First-principles data

Cu, substitutional gold atom, 1 in 27
functional: PBE
N(E) within ~0.4 eV of EF: 0.284 states/eV per atom

cubic Fe₄NaSb₁₂ [Im-3, No. 204], neutral vacancy on the iron sublattice, 34-atom cell
functional: PBEsol
N(E) within ~0.4 eV of EF: 0.712 states/eV per atom
electron spin polarization in an energy window around EF: -29.91 %
net magnetic moment of the simulation cell (spin only): 3.235 Bohr magnetons
maximum local spin moment: 0.727 Bohr magnetons

Heusler AlRu₂Ti [Fm-3m, No. 225]
functional: AM05
remark: doubtful
N(E) within ~0.4 eV of EF: 0.735 states/eV per atom

monoclinic Zr₄HfC₂N₃ [Cm, No. 8], neutral vacancy on the zirconium sublattice (site 1 of 4), 30-atom cell
functional: PBE
N(E) within ~0.4 eV of EF: 0.222 states/eV per atom

WTaS₄, lanthanum replacing tantalum in a sheet, 1 in 6
functional: PBEsol
N(E) within ~0.4 eV of EF: 0.369 states/eV per atom

tetragonal Mo₃Ta₃N₄ [P4mm, No. 99], oxygen replacing nitrogen (site 4 of 4), 5% O
functional: r²SCAN
N(E) within ~0.4 eV of EF: 0.296 states/eV per atom

tetragonal Al₅AgTa₂ [P4/mmm, No. 123], neutral tantalum antisite on the aluminum site (next to 8 Al and 4 Ta), 32-atom cell
functional: PBE
N(E) within ~0.4 eV of EF: 0.507 states/eV per atom

NbMoSe4 [P-3m1], neutral H interstitial, 36-atom cell
functional: optB88-vdW
remark: doubtful: the cell's symmetry or starting geometry may have kept it from a lower structure
N(E) within ~0.4 eV of EF: 0.478 states/eV per atom

Hf2TiCN2 [P3m1], Zr substituting for Hf (site 3 of 4), 25% Zr
functional: PBEsol
N(E) within ~0.4 eV of EF: 0.307 states/eV per atom

trigonal Si₂CGe [P3m1, No. 156], gallium replacing silicon (next to 1 Ge and 3 Si), 12.5% Ga
functional: PBE+D3
N(E) within ~0.4 eV of EF: 0.165 states/eV per atom

cubic SnCuMg [F-43m, No. 216], neutral boron interstitial, 24-atom cell
functional: PBE
N(E) within ~0.4 eV of EF: 0.324 states/eV per atom

tetragonal Ni₁₂Fe₃Mn [P4/mmm, No. 123]
functional: r²SCAN
N(E) within ~0.4 eV of EF: 0.528 states/eV per atom
electron spin polarization in an energy window around EF: -45.33 %
maximum local spin moment: 3.521 Bohr magnetons

hexagonal CSi₅ [P-6m2, No. 187]
functional: PBEsol
N(E) within ~0.4 eV of EF: 0.153 states/eV per atom

monoclinic ordered Ta₀.₂₅Nb₀.₇₅Se₂ [P2/m, No. 10]
functional: PBE
N(E) within ~0.4 eV of EF: 0.639 states/eV per atom

WMoCuAl5 [P4/mmm], Nb substituting for W, 1 in 4
functional: optB86b-vdW
N(E) within ~0.4 eV of EF: 0.205 states/eV per atom

trigonal Al₅Cu₂Ni₂Pt [P3m1, No. 156], neutral aluminum antisite on the copper site (next to 7 Al, 3 Cu and 1 Pt), 30-atom cell
functional: PBE
N(E) within ~0.4 eV of EF: 0.279 states/eV per atom